AlF₃, two-dimensional structure by DFT-LDA => electron affinity 2.3 eV
MgPb₃ (#187) by GGA-PBE => density of states within about 0.2 eV of the Fermi level 0.490 states/eV per atom, mean Fermi velocity 10.70 10⁵ m/s
corundum-type Ti2O3 (R-3c), (0001) surface, 7.0 Å film by GGA-PBE => surface energy 1.5 J/m2
ordered In₀.₅Al₀.₅P₀.₅Sb₀.₅ (#160), Si at the P position, substituted fraction x = 1/7 by TPSS (remark: doubtful: it includes the strain energy of another functional's geometry) => substitution energy 1.6 eV
D019 Fe₃Ga (0001), 6.2 Å thick by PET-OMat-S (machine-learned potential) => surface energy 1.8 J/m2
ordered PdGe₀.₅Si₀.₅ (#31) by MACE-MPA-0 (machine-learned potential) => volume 16 Å³/atom
PdSeS (#14), neutral vacancy on the Pd sublattice (site 1 of 2), 24 atoms/cell by rev-vdW-DF2 => mean outward shift of the defect site's first shell of neighbours 0.049 Å, largest shift of a host atom 0.190 Å
Ta₂NbGe₃Si₃ (001) (#5), 6.7 Å thick by GGA-PBE => mean distance to the nearest neighbour 2.625 Å, distance between the film's outermost nuclei 4.851 Å, shortest distance between two atoms 2.546 Å